First-principles data

HSE06 on r2SCAN geometries gives a Zn atom (bonded to 4 O; 2.93 Å from the defect) at interstitial H (charge +1; as a hydroxyl; nearest metals In at 2.4 Å, Zn at 2.4 Å, Zn at 2.5 Å, Zn at 2.6 Å and Zn at 2.7 Å) in amorphous 2:1:3 indium-gallium-zinc oxide (remark: such values missed their lab check; a learned potential made the glass; the sign means little, as η is near 1) a ⁶⁷Zn quadrupolar coupling constant C_Q of 22.5 MHz.